First-principles data

r²SCAN ΔSCF on r²SCAN+rVV10 geometries predicts that a surface O atom (bonded to 2 Al, and to Si of the adsorbate; accepting an H bond from O; 0.2 Å above the adsorbate-free surface's top heavy atom) beside the adsorbed product of the step O-SiMe2(NMe2)* + H2O → O-SiMe2(OH)* + HNMe2 (earlier: SiMe2(NMe2)2 binds at O-H and loses NMe2 as HNMe2) on surface-hydroxylated (0001) α-Al₂O₃ (areal density of bridging OH = 15.3 nm⁻²) (adsorbate coverage of 0.73 per nm²) (remark: its lab check passed, but had no case like this; the product may have lower forms) has a core-level O 1s binding energy (from the vacuum level of the adsorbate-free surface, calibrated to one measured line) of 535.00 eV, a core-level O 1s binding-energy shift (relative to the substrate's own line) of 0.76 eV, an initial-state part of the O 1s shift (relative to the substrate's own line) of 0.47 eV and a final-state (screening) part of the O 1s shift (relative to the substrate's own line) of 0.29 eV. ωB97M-V//ωB97X-D3(BJ) predicts that gaseous MgEt (name: ethylmagnesium) (remark: not checked against measurements) has an adiabatic electron affinity of 0.86 eV. rev-vdW-DF2 predicts that Rh(211) with adsorbed CF₂C(O)CC(CF₃)O has a net Bader charge on the adsorbate of -1.11 e, a work function change on adsorption (one adsorbate per 1.78 nm²) of 0.42 eV and a highest harmonic wavenumber of the adsorbate of 1398 cm-1. RPBE//r²SCAN+rVV10 predicts that the reaction PH3(g) + Cl* → PH2* + HCl(g) (exchange with a surface group; the two bonds swap partners) at a surface Ge atom on chlorine-terminated Ge(111) surface (1.25 nm² supercell) (remark: not checked against measurements) has an adsorption energy before reaction (negative if bound) of 0.06 eV, a reaction energy (from the separated reactants to the separated products) of 0.25 eV, a reaction energy (from the separated reactants to the adsorbed products, before desorption) of 0.27 eV and a desorption energy of the gaseous product of -0.02 eV.